Computed values

DFT-r2SCAN predicts that P on Si's site with added H near the interface of nitrided SiO2 on the polar faces of 4H-SiC (interface 1, nitrided SiO2 against the Si face ((0001)) of 4H-SiC, 3.3 Å into the 4H-SiC) (remark: one site in one model; the passivant doesn't stay bonded at the defect; its depth differs with its charge; not checked against measurements) has a H binding energy E_b (vs. free atom, positive = bound, E_F at the 4H-SiC VBM) of 1.22 eV.